First-principles data

Formula & Space group & System & Functional & Magnetic moment [μ_B/atom] \\
\hline
KFeSe3 & R-3m & - & DFT (PBEsol) & 0.05 \\
UNi$_2$P$_2$ (uranium nickel phosphide) & I4/mmm & uniaxial strain ∥ [110]: +2.25%, transverse dimensions constant & DFT (PBEsol) & 0.36 \\